Relaxed structures from a DFT study of the gas-phase abstraction Ti(CH3)2Cp2 + NH2 → Ti(CH2)(CH3)Cp2 + NH3

They can include metastable forms and fragments. Learned potentials proposed many of the starting structures.

The reactants' complex (12 C, 18 H, 1 N and 1 Ti atoms, doublet), relaxed in ωB97X-D3(BJ):
32
pbc="F F F"
Ti 0.294 -0.022 -0.173
C -1.592 0.356 -1.126
H -2.12 -0.596 -1.297
H -1.456 0.84 -2.109
H -2.238 1.012 -0.524
C -0.654 -1.279 1.283
H -1.28 -0.694 1.974
H 0.091 -1.827 1.887
H -1.291 -2.025 0.78
C 1.895 1.27 0.97
H 2.901 0.875 1.111
C 0.811 1.113 1.861
H 0.827 0.556 2.796
C -0.315 1.764 1.305
H -1.321 1.769 1.724
C 0.078 2.342 0.075
H -0.567 2.897 -0.604
C 1.439 2.033 -0.141
H 2.032 2.332 -1.005
C 2.299 -0.554 -1.384
H 3.159 0.111 -1.329
C 2.017 -1.62 -0.501
H 2.623 -1.926 0.352
C 0.805 -2.227 -0.923
H 0.331 -3.089 -0.459
C 0.324 -1.511 -2.037
H -0.591 -1.718 -2.588
C 1.239 -0.46 -2.312
H 1.136 0.29 -3.097
N -3.543 0.385 1.985
H -3.898 -0.438 2.488
H -3.434 0.042 1.022
